DFT results

[HSE06 hybrid DFT] NiCO3 (nickel carbonate) [Pnma]: computed direct gap Eg^dir = 5.09 eV
[HSE06 hybrid DFT] K3CaHAs2O8 [C2/m]: computed direct gap Eg^dir = 5.97 eV, bandgap calculated with spin–orbit coupling (SOC) = 5.97 eV
[HSE06 hybrid DFT] AgCuHgSiSe4 [I-4]: computed direct gap Eg^dir = 0.85 eV, bandgap calculated with spin–orbit coupling (SOC) = 0.78 eV, computed spin-orbit-corrected direct band-gap energy = 0.78 eV
[HSE06 hybrid DFT] Rb7Fe2O8 [P21/c]: computed direct gap Eg^dir = 1.34 eV